DFT results

Calculations on the (110) surface of L10 FeNi in P4/mmm (7.0 Å film) with WC yield a net spin moment of 1.69 μB per atom.
Calculations on a (10-11) slab of BaFe2H6 (thickness: approx. 9 Å, indexing: ordered cell) with vdW-DF-cx yield a net spin moment of 0.54 μB per atom.